Eu1 F8 Y2 (Cm) by r2SCAN meta-GGA => number of electrons in occupied 5d states per Eu atom 0.6, occupied Eu 5d band centre relative to the VBM -8.26 eV, number of electrons in occupied 4f states per Eu atom 7.0, occupied Eu 4f band centre relative to the VBM -0.05 eV, number of electrons in occupied 4d states per Y atom 0.9, occupied Y 4d band centre relative to the VBM -8.58 eV
Mn1 O6 Pd3 (Cmmm) by HSE06 hybrid DFT => theoretical direct band gap 1.03 eV